Simulation summary

We ran r2SCAN meta-GGA on Sc5Sb4Te (I4/m, #87) and found that its incompressibility is 70 GPa.
We ran PET-OMat-S (machine-learned potential) on the Au-Ga compound Au2Ga (Fm-3m, #225) and found that its incompressibility is 92 GPa.
When the Nb-Fe-Sn compound Nb2Fe3Sn2 (R3m, #160) is calculated with PET-OMat-S (machine-learned potential), the incompressibility is 168 GPa.
When ordered Hf0.75Zr0.25Cu (P4/mmm, #123) is calculated with MACE-MPA-0 (machine-learned potential), the incompressibility is 116 GPa.
We ran PET-OMat-S (machine-learned potential) on the Ir-Pd compound IrPd2 (I4/mmm, #139) and found that its incompressibility is 200 GPa.
We ran GGA-PBEsol on the zirconium iron silicide Zr2FeSi2 (C2/m, #12) and found that its incompressibility is 169 GPa.
When the zirconium niobium aluminum carbide Zr3NbAl2C2 (P-6m2, #187) is calculated with MACE-MPA-0 (machine-learned potential), the incompressibility is 134 GPa.
When Pb7S5Se2 (R-3m, #166) is calculated with PET-OMat-S (machine-learned potential), the incompressibility is 48 GPa.
When the hafnium indium gallium nitride Hf6InGaN (P3m1, #156) is calculated with GGA-PBEsol, the incompressibility is 130 GPa.
We ran GGA-PBEsol on the Fe-Co-Ni compound Fe3CoNi2 (C2/m, #12) (fixed Fe3CoPd2 cell) and found that its incompressibility is 102 GPa.
When the Zr-Ir-Ga compound ZrIr3Ga2 (P4/mmm, #123) (at 5 GPa) is calculated with r2SCAN meta-GGA, the incompressibility is 258 GPa.
We ran GGA-PBEsol on Ga4AlInN6 (R3) and found that its incompressibility is 179 GPa.